First-principles data

With r²SCAN, we obtain for Li on Nb's site in amorphous NbN (mean over sites) (remark: not checked against measurements; a learned potential made the glass; some hops end in hardly any well; only 2 sites gave a value; sites were chosen for an easy hop of the host's atom) a vacancy-mediated migration barrier into an adjacent Nb vacancy of 0.39 eV and a ΔEa vs Nb self-diffusion, vacancy hop (barrier difference − binding) of -1.85 eV.
With RPBE on r2SCAN geometries, we obtain for Ga substituted at the Nb position in non-crystalline NbN (sample mean, one value per site) (remark: not checked against measurements; a learned potential made the glass; some hops end in hardly any well; only 2 sites gave a value; sites were chosen for an easy hop of the host's atom) a vacancy-mediated migration barrier into an adjacent Nb vacancy of 0.30 eV.